[r2SCAN+rVV10] clean (0001) face of Al2O3 in the alpha phase, surface O atom (bonded to 3 Al, and to Si of the adsorbate; 0.1 Å above the adsorbate-free surface's top heavy atom) beside the adsorbed product of the step SiMe3(NMe2) → SiMe3* + NMe2*, 0.73 nm⁻² coverage (remark: the product may have lower forms): shortest O–Al bond = 1.83 Å, longest O–Al bond length = 2.17 Å, oxygen–silicon bond distance to the adsorbate = 1.77 Å